When the (11-20) facet of rhombohedral NaCrSe2 in R-3m, No. 166 (7.3 Å film) is calculated with DFT (PBE), the IP is 4.1 eV. When SiO2 (amorphous) is measured, the ionisation energy is 9.4 eV. When the (100) facet of stishovite (SiO2) in P42/mnm, No. 136 (10.6 Å film) is calculated with r2SCAN meta-GGA, the IP is 9.1 eV.